Computed values

We ran DFT (PBEsol) on the (001) surface of Ni2GeSi [P21/m] (5.7 Å film) and found that its E_vac − EF is 4.37 eV.

We ran HSE12 on Ga2AlAsSe3(010) [Cm] (3.9 Å thin film) and found that its theoretical min. direct gap is 3.783 eV.

When the (100) surface of Sc2MoSi2 [P4/mbm] (6.7 Å film) is calculated with HSE06 hybrid DFT, the theoretical band gap is 0.00 eV.

When BaAgCuSe2 [Cmme] is calculated with HSE06 hybrid DFT, the heat of formation is -1.03 eV/atom.

We ran MS-PBEl on SrMgNiGa(11-20) [R3m] (4.2 Å thin film) (remark: doubtful: it includes the strain energy of another functional's geometry) and found that its surface energy σ is 0.82 J/m².

We ran r2SCAN+rVV10 on ZrNi5B2 [Immm] and found that its average DOS within approximately ±0.2 eV of the Fermi level is 0.411 states/eV per atom.

We ran DFT (PBEsol) on Hg2Zn3Se2Te3(11-20) [R3m] (8.6 Å thin film) and found that its valence band maximum below the vacuum level is 5.27 eV.

We ran HSE06 hybrid DFT on yttrium sesquiselenide(10-11) [R-3c] (8.8 Å thin film) and found that its electron affinity (EA) is 4.20 eV.

When a (10-10)-cut slab of Ca3PtAl3Sn2 (thickness ≈ 12 Å, indices referred to the ordered cell, Sr substituted for the outermost Ca) is calculated with HSE06 hybrid DFT, the theoretical band gap is 0.00 eV.

When Co3CuNi [Cm] is calculated with DFT (PBEsol), the theoretical band gap is 0.00 eV.

We ran HSE06 hybrid DFT on Ta2PdC [R-3m] and found that its average DOS within approximately ±0.4 eV of the Fermi level is 0.463 states/eV per atom.

When Ni6BSn2 [Fm-3m] is calculated with DFT (PBEsol), the average DOS within approximately ±0.2 eV of the Fermi level is 0.655 states/eV per atom.